Within HSE06, NaLiCa4Sb2O2 [P2/m] is found to have a calculated smallest direct band-gap energy E_g,dir of 1.68 eV.

Within HSE06, Eu2FeH6 [Fm-3m] is found to have a calculated smallest direct band-gap energy E_g,dir of 2.20 eV.

Within HSE06, KTmO2 [R-3m] (remark: 4f levels left out) is found to have a calculated smallest direct band-gap energy E_g,dir of 5.66 eV.

Within HSE06, Al2WN4 [I-42d] is found to have a calculated smallest direct band-gap energy E_g,dir of 3.43 eV and a bandgap calculated with spin–orbit coupling (SOC) of 3.33 eV.